First-principles data

TASK on r2SCAN+rVV10 geometries run on shorted MIM capacitor with a wurtzite AlN(0001) dielectric and Nb(111) electrodes, 8-cation-layer monodomain film, abrupt interfaces, body-centered cubic niobium strained to match (remark: the same calculation in HSE06 missed its lab check; an electrode reconstructed) finished: conduction-band offset from the electrode Fermi level (P away from the interface) = 3.21 eV, E_C − E_F at the interface that the polarisation points towards = 3.49 eV, Schottky barrier for holes Φ_Bp (P away from the contact) = 2.80 eV, p-type Schottky barrier with polarisation pointing towards the interface = 2.53 eV